First-principles data

According to DFT (r2SCAN), an O atom (bonded to 1 In, 1 Ga and 2 Zn; 3.52 Å from the defect) at interstitial H (charge -1; as a hydroxyl; nearest metals Ga at 2.4 Å, In at 2.6 Å, Ga at 2.7 Å, Zn at 2.8 Å and In at 3.3 Å) in amorphous InGaZnO4 (remark: not checked against measurements; a learned potential made the glass; it may ionize in a larger cell; metals trap two of the electrons, and in HSE06 such forms are almost never as stable as charge +1; without the cell's charged background, about 0.2 eV higher per unit of positive charge; with the core hole its sign may differ) has an initial-state O 1s binding-energy shift (relative to its element's mean in the defect-free film) of 0.12 eV and an initial-state O 1s binding-energy shift (relative to the same atom without the defect) of -0.38 eV.

At the r²SCAN-D4//ωB97X-D3(BJ) level, the gas-phase ion-pair formation e⁻ + MoCpF → MoCp⁺ + F⁻ + e⁻ (remark: not checked against measurements) shows a thermochemical threshold energy at 0 K of 9.12 eV.